the Ir(CO)₃⁺ + H + 2e⁻ channel in electron ionization of gaseous IrH(CO)₃ was studied in B2GP-PLYP-D3(BJ)//ωB97X-D3(BJ) (remark: not checked against measurements), where its thermochemical threshold energy at 0 K equals 11.05 eV.

the gas-phase dissociative electron attachment e⁻ + Ru(Me-amd)(CO)2 → Ru(Me-amd)(CO)⁻ + CO (Me-amd: N,N'-dimethylacetamidinato) was studied in PBE0-D3(BJ)//ωB97X-D3(BJ) (remark: not checked against measurements), where its thermochemical threshold energy at 0 K equals 1.49 eV.

the gas-phase ion-pair formation e⁻ + CF3CF=CHF → CHF=CF⁻ + CF3⁺ + e⁻ (parent molecule: (Z)-1,2,3,3,3-pentafluoropropene) was studied in ωB97M-V//ωB97X-D3(BJ) (remark: not checked against measurements), where its thermochemical threshold energy at 0 K equals 11.61 eV.

Within PBE0-D3(BJ)//ωB97X-D3(BJ), the gas-phase dissociative electron attachment e⁻ + PbBr → Pb + Br⁻ (remark: not checked against measurements; an atom's spin-orbit lowering may be too small) is found to have a thermochemical threshold energy at 0 K of -0.38 eV.

the gas-phase dissociative electron attachment e⁻ + SiPh(OMe)3 → Si(OMe)3 + Ph⁻ was studied in ωB97M-V//ωB97X-D3(BJ) (remark: not checked against measurements), where its thermochemical threshold energy at 0 K equals 3.56 eV.

electron-attachment-induced H₂O loss from gas-phase SiH₂(OH₂) giving SiH₂⁻ was studied in PBE0-D3(BJ)//ωB97X-D3(BJ) (remark: not checked against measurements), where its thermochemical threshold energy at 0 K equals -0.60 eV.

Within B2GP-PLYP-D3(BJ)//ωB97X-D3(BJ), dissociative electron attachment to gas-phase CoF₂(OH) yielding F⁻ and CoF(OH) (remark: not checked against measurements; an electronic state is unsure) is found to have a thermochemical threshold energy at 0 K of -0.36 eV.

Within r2SCAN-D4//ωB97X-D3(BJ), the gas-phase dissociative ionization e⁻ + SiF2(OtBu) → SiF2 + OtBu⁺ (rearranged) + 2 e⁻ (remark: not checked against measurements) is found to have a thermochemical threshold energy at 0 K of 9.03 eV.

Within PBE0-D3(BJ)//ωB97X-D3(BJ), the gas-phase ion-pair dissociation e⁻ + RuHF₃ → RuHF₂⁺ + F⁻ + e⁻ (remark: not checked against measurements; a ground state's spin is unsure) is found to have a thermochemical threshold energy at 0 K of 10.35 eV.

the gas-phase DEA reaction SiClBr₂ + e⁻ → SiBr₂⁻ + Cl was studied in ωB97M-V//ωB97X-D3(BJ) (remark: not checked against measurements), where its thermochemical threshold energy at 0 K equals 1.41 eV.

Within B2GP-PLYP-D3(BJ)//ωB97X-D3(BJ), the gas-phase dissociative electron attachment e⁻ + Hdmamp → dmamp + H⁻ (parent molecule: 1-dimethylamino-2-methyl-2-propanol, dmamp: 1-dimethylamino-2-methyl-2-propoxyl radical) (remark: not checked against measurements) is found to have a thermochemical threshold energy at 0 K of 3.97 eV.

Within r2SCAN-D4//ωB97X-D3(BJ), the electron-impact fragmentation of GaCl(OH) gas into the positive ion GaCl⁺ and the negative ion OH⁻ (remark: not checked against measurements) is found to have a thermochemical threshold energy at 0 K of 10.40 eV.

Within B2GP-PLYP-D3(BJ)//ωB97X-D3(BJ), the gas-phase dissociative ionization e⁻ + SbH2(SMe) → SbH2 + SMe⁺ + 2 e⁻ (remark: not checked against measurements) is found to have a thermochemical threshold energy at 0 K of 11.47 eV.

Within ωB97M-V//ωB97X-D3(BJ), the gas-phase dissociative electron attachment e⁻ + TiCl3(SMe) → TiCl2(SMe) + Cl⁻ (remark: not checked against measurements; unsure, as CCSD(T) disagrees) is found to have a thermochemical threshold energy at 0 K of 0.24 eV.

the gas-phase dissociative ionization e⁻ + Mg(NH2)(NEtMe) → Mg(NH2) + NEtMe⁺ (rearranged) + 2 e⁻ was studied in CCSD(T)//ωB97X-D3(BJ) (remark: not checked against measurements), where its thermochemical threshold energy at 0 K equals 8.28 eV.

the gas-phase dissociative ionization e⁻ + In(allyl)Me → In(allyl)⁺ + CH3 + 2 e⁻ was studied in CCSD(T)//ωB97X-D3(BJ) (remark: not checked against measurements), where its thermochemical threshold energy at 0 K equals 7.73 eV.

Within PBE0-D3(BJ)//ωB97X-D3(BJ), the gas-phase dissociative ionization e⁻ + SeH(OtBu) → Se(OtBu)⁺ + H + 2 e⁻ (remark: not checked against measurements) is found to have a thermochemical threshold energy at 0 K of 10.99 eV.

the gas-phase dissociative ionization e⁻ + HfCl3(NEtMe) → HfCl2(NEtMe)⁺ (rearranged) + Cl + 2 e⁻ was studied in PBE0-D3(BJ)//ωB97X-D3(BJ) (remark: not checked against measurements), where its thermochemical threshold energy at 0 K equals 11.66 eV.

dissociative electron attachment to gas-phase MoH₂F yielding H⁻ and MoHF was studied in B2GP-PLYP-D3(BJ)//ωB97X-D3(BJ) (remark: not checked against measurements), where its thermochemical threshold energy at 0 K equals 2.00 eV.

the gas-phase ion-pair formation e⁻ + AlMe(nPr) → AlMe⁺ + nPr⁻ + e⁻ was studied in CCSD(T)//ωB97X-D3(BJ) (remark: not checked against measurements), where its thermochemical threshold energy at 0 K equals 9.49 eV.

Within B2GP-PLYP-D3(BJ)//ωB97X-D3(BJ), the gas-phase dissociative electron attachment e⁻ + TiCl(OMe) → Ti(OMe)⁻ + Cl (remark: not checked against measurements) is found to have a thermochemical threshold energy at 0 K of 4.67 eV.

Within r2SCAN-D4//ωB97X-D3(BJ), the EI fragmentation W(CO)(NO) + e⁻ → [CO]⁺ + W(NO) + 2e⁻ (gas phase) (remark: not checked against measurements; a ground state's spin is unsure) is found to have a thermochemical threshold energy at 0 K of 15.78 eV.

the gas-phase dissociative electron attachment e⁻ + BH2(iPr) → BH2 + iPr⁻ was studied in ωB97M-V//ωB97X-D3(BJ) (remark: not checked against measurements), where its thermochemical threshold energy at 0 K equals 4.51 eV.

Within r2SCAN-D4//ωB97X-D3(BJ), the electron-impact fragmentation of Hf(NH₂)₃ gas into the positive ion Hf(NH₂)₂⁺ and the negative ion NH₂⁻ (remark: not checked against measurements) is found to have a thermochemical threshold energy at 0 K of 10.01 eV.